InPt2Te3 in P-3m1 / DFT-PBEsol / formation energy per atom -0.24 eV per atom
LaInSi2 in P-3m1 / RPA@r²SCAN / formation energy per atom -0.36 eV per atom
Cs2Rb2AuI2Br in Cmmm / DFT-PBEsol / formation energy per atom -1.31 eV per atom
YHfAl6 in P-6m2 / r²SCAN+SOC / formation energy per atom -0.39 eV per atom
NaScSe2 in P-3m1 / PET-OMat-S (machine-learned potential) / formation energy per atom -1.57 eV per atom
Sc3Mn2Pd in P4/mmm / DFT-HSE06 / formation energy per atom -0.38 eV per atom
TaNbAu in P4/nmm / DFT-r2SCAN / formation energy per atom -0.13 eV per atom
CdZnGeSe4 in I-4 / DFT-PBEsol / formation energy per atom -0.44 eV per atom
Si4Ge3Sn in Pm / DFT-r2SCAN / formation energy per atom 0.08 eV per atom
CoNi5 in Cmmm / vdW-DF2 / formation energy per atom 0.00 eV per atom
Sr4Zr3PbO12 in P-1 / DFT-PBEsol / formation energy per atom -2.99 eV per atom
Li3NbS4 in P-43m / PET-OMat-S+D3(BJ) (machine-learned potential) / formation energy per atom -1.15 eV per atom
Mg2Pd in I4/mmm / BEEF-vdW / formation energy per atom -0.51 eV per atom
ZnCuSn2P3Sb in P1 / DFT (LDA) / formation energy per atom -0.04 eV per atom
Ni3In2Sn in R32 / DFT-PBEsol / formation energy per atom -0.13 eV per atom
MgCd3Hg2Se6 in P3m1 / DFT (LDA) / formation energy per atom -0.52 eV per atom